Calculated properties

bare Ir(111) surface, C atom (bonded to 3 H and Pt; C-Pt 2.03 Å; one of 2 alike) of intact adsorbed Pt(MeCp)Me3, 0.98 nm⁻² coverage; PBEsol ΔSCF on r2SCAN+rVV10 geometries (remark: its lab check passed, but had no case like this; a charge-transfer final state, so the main line may lie higher); core-level C 1s binding energy (from the Fermi level, calibrated to one measured line): 284.36 eV
freestanding Hf$_{0.5}$Zr$_{0.5}$O$_{2}$ membrane with (010) faces and 6 cation layers, derived from the monoclinic P21/c polymorph, alternating Hf and Zr planes, 1 O replaced by NH per 27 Å² cell on each surface; one-shot HSE06 on r2SCAN+rVV10 orbitals and geometries (remark: not checked against measurements); surface energy (mean of both faces, relative to the crystal and free NH3 and H2O at 0 K): 2.02 J/m2; energy relative to the bulk monoclinic (P21/c) phase and free NH3 and H2O at 0 K: 556.6 meV per cation; energy change from the bare film (per O replaced by NH, taking up NH3 and giving off H2O, negative if favorable): 1.092 eV
the reaction CHCHCH* → C2H2* + CH* on Ni/Si-terminated NiSi(111); rev-vdW-DF2 (remark: not checked against measurements); reaction energy (each species adsorbed separately): 0.18 eV
dissociation of C$_{2}$HF$_{3}$ into C$_{2}$F$_{3}$ and H in the gas phase, parent molecule: trifluoroethylene; r2SCAN-D4//ωB97X-D3(BJ) (remark: not checked against measurements); bond dissociation energy at 0 K: 4.79 eV
amorphous In-Ga-Zn oxide (In:Ga:Zn = 2:1:2), O atom (neighbours Ga at 2.01 Å (which has 5 O), In at 2.09 Å (3 O), In at 2.23 Å (6 O), In at 2.49 Å (6 O); 3.33 Å from the defect) at an O vacancy holding one H (charge 0; as H on metal; the missing O was bonded to 2 In and 1 Ga; nearest metals Ga at 1.6 Å, In at 1.8 Å, In at 3.2 Å, Ga at 3.2 Å and Zn at 3.5 Å); LAK on r2SCAN geometries (remark: not checked against measurements; a learned potential made the glass; this form is never the stable one in HSE06); isotropic ¹⁷O hyperfine coupling: -35.1 MHz; principal ¹⁷O hyperfine value (smallest in size): -25.6 MHz; principal ¹⁷O hyperfine value (middle in size): -25.8 MHz; principal ¹⁷O hyperfine value (largest in size): -53.8 MHz
Cl-for-S substitution in suspended single-layer penta-PdS$_{2}$; r2SCAN+rVV10 (remark: such values missed their lab check); transition level above valence band (0/-1): 1.29 eV; transition level below conduction band (0/-1): 0.15 eV; transition level relative to the vacuum level (0/-1): -4.46 eV
copper (#225), C_i-O_i defect pair, periodic simulation cell of 108 sites; DFT-r2SCAN; C-O distance (in the most stable configuration found): 3.75 Å
surface step C$_{2}$H$_{5}$* + O* → C$_{2}$H$_{4}$* + OH* on the (10-15) face of ruthenium; harmonic transition-state theory on optB88-vdW//rev-vdW-DF2 (remark: the same calculation in rev-vdW-DF2 missed its lab check on barriers); log10 of the forward rate constant in s⁻¹ (200 °C, per site at unit coverages): -0.5; log10 of the forward rate constant in s⁻¹ (300 °C, per site at unit coverages): 1.9; log10 of the forward rate constant in s⁻¹ (400 °C, per site at unit coverages): 3.6; log10 of the backward rate constant in s⁻¹ (300 °C, per site at unit coverages): 0.4
2-butyne adsorbed on hydroxylated α-Al2O3(0001), with 15.3 bridging OH per nm², intact molecule, surface coverage 0.73 nm^-2; r2SCAN+rVV10; deformation energy of the surface: 0.02 eV; deformation energy of the adsorbate: 0.01 eV; interaction energy of the deformed adsorbate and surface: -0.58 eV; nonlocal dispersion term of the adsorption energy: -0.26 eV
O-vacancy defect in a-In-Ga-Zn-O of metal composition In:Ga:Zn = 1:3:2 (atomic), 168-atom supercell, sample 7; DFT-HSE06 (remark: a learned potential made the glass; not checked against measurements); long-range migration barrier from the deepest site (charge +2): 1.37 eV
decomposition of surface-bound Ti(CH$_{2}$)(CH$_{3}$) to surface-bound Ti(CH$_{3}$) and CH$_{2}$ on aluminum-terminated Al$_{3}$Ti(110); optB88-vdW//rev-vdW-DF2 (remark: the same calculation in rev-vdW-DF2 missed its lab check; the saddle has no imaginary mode on a rigid slab); activation barrier from the adsorbed reactant: 0.91 eV
Hg$_{2}$Na$_{3}$ (#136), r2SCAN-relaxed structure; LAK; mean Fermi velocity: 6.15 ×10⁵ m/s
amorphous InGaZnO$_{4}$ generated with a cooling rate of 3 K/ps, Zn atom (neighbours O at 1.94, 2.00, 2.04 and 2.14 Å; H at 1.66 Å; nearest metal Ga at 2.80 Å; 1.66 Å from the defect) at interstitial H (charge 0; as H on metal; nearest metals Zn at 1.7 Å, Ga at 2.2 Å, Ga at 2.7 Å, In at 2.9 Å and Zn at 3.2 Å); DFT-r2SCAN (remark: a learned potential made the glass; this form is never the stable one in HSE06); net s spin on the atom (in its PAW sphere): -0.008 electrons; net p spin on the atom (in its PAW sphere): 0.015 electrons; net d spin on the atom (in its PAW sphere): 0.084 electrons
Al single atom on pristine 1T-phase PtS$_{2}$ monolayer, free-standing; RPBE on r2SCAN+rVV10 geometries (remark: the same calculation in r2SCAN+rVV10 missed its lab check); binding energy (at its deepest site, against the free atom, positive if bound): 3.88 eV; energy relative to the free atom (at the transition state for passing through): -1.19 eV
amorphous oxide with a metal composition of In:Ga:Zn = 1:1:2, Zn atom (bonded to 5 O; to 4 O without the defect; 3.15 Å from the defect) at an O vacancy holding two H (charge 0; as two H on metals; the missing O was bonded to 2 In and 2 Zn; nearest metals Zn at 2.1 Å, Zn at 2.2 Å, In at 2.2 Å, In at 2.5 Å and Zn at 3.5 Å); LAK on r2SCAN geometries (remark: such values missed their lab check; a learned potential made the glass); quadrupole coupling C_Q of ⁶⁷Zn: 27.2 MHz
gaseous NF, name: nitrogen monofluoride; ωB97M-V without VV10//ωB97X-D3(BJ) (remark: not checked against measurements); mean static electronic polarizability: 1.63 Å³
neutral S atom interacting with a neutral Rb atom in vacuum, collision: head-on, energy: CM frame, electronic state: lowest found; scalar-relativistic Hartree-Fock (remark: not checked against measurements); distance of closest approach (at 1 eV): 2.144 Å; distance of closest approach (at 3 eV): 1.981 Å; distance of closest approach (at 10 eV): 1.685 Å; distance of closest approach (at 30 eV): 1.363 Å; distance of closest approach (at 100 eV): 1.060 Å; distance of closest approach (at 300 eV): 0.778 Å
ZrO$_{2}$ in the tetragonal P42/nmc phase with 6.25% silicon substitution on the cation sublattice, in-plane lattice fixed to the polar phase's (111) plane at 0% biaxial strain, most stable orientation of this phase, one Zr$_{30}$Si$_{2}$O$_{64}$ special quasirandom structure; DFT-PBEsol (remark: the same calculation in r2SCAN+rVV10 missed its lab check); energy relative to the polar Pca21 film: -27.2 meV per formula unit
an extra Ru atom in organosilicate glass (SiCOH) with CH2 as a quarter of its bridges, charge +1, mean over cells' lowest sites; DFT-r2SCAN (remark: the glass is a bond-switching model); Bader charge of Ru: 0.79 e; net spin moment: 3 μB
Pd$_{4}$Y$_{3}$ (#148), r2SCAN-relaxed structure; HSE06 + Boltzmann transport with a constant mean free path (remark: not checked against measurements); transverse orbital magnetoresistance Δρ/ρ (averaged over three axes, with field times mean free path at 100 T nm): 2.9 %; transverse orbital magnetoresistance Δρ/ρ (averaged over three axes, with field times mean free path at 1000 T nm): 58 %; longitudinal orbital magnetoresistance Δρ/ρ (averaged over three axes, with field times mean free path at 100 T nm): 1.5 %; longitudinal orbital magnetoresistance Δρ/ρ (averaged over three axes, with field times mean free path at 1000 T nm): 27 %
wurtzite AlN (P63mc), Cd on Al's site; DD-RSH-CAM (remark: this method missed its lab check); transition level above valence band (+1/0): 0.95 eV; transition level below conduction band (+1/0): 5.45 eV; transition level above valence band (0/-1): 1.59 eV; transition level below conduction band (0/-1): 4.81 eV
the aqueous half-reaction [MoOF3(H2O)2] + H⁺ + e⁻ ⇌ [MoF3(OH)(H2O)2]; LC-ωPBE-D3(BJ)/SMD//B3LYP-D4 with no outer waters (remark: the same calculation in ωB97M-V/SMD missed its lab check; the method's mean absolute error on like measurements is 0.44 V); standard reduction potential vs SHE: -0.10 V
an O vacancy near the interface of HfO2 on Si(001), 0.3 Å into the amorphous HfO2 from interface 1, the upper (001) face of Si against HfO2; HISS (remark: one site in one model; shallow levels aren't counted; the defect moves or rebonds away from this site; a nearby site is lower); stable charge across the gap of Si: 0.00 e
reaction MoBr4(g) + CH3OH(g) → Mo(s) + CO(g) + 4 HBr(g); ωB97M-V with measured sublimation enthalpies (remark: this method missed its lab check); reaction enthalpy at 298 K: 0.70 eV